First-principles data

Within HSE06, a regular Ge-Ge bond near the interface of nitrided GeO2 on Ge(001) (1.1 Å into the Ge from interface 2) (remark: one site in one model; a metastable level; its rebonding leaves an atom further out short of a bond; this method missed its lab check) is found to have a (+2/+1) charge transition level above the Ge VBM of 0.11 eV.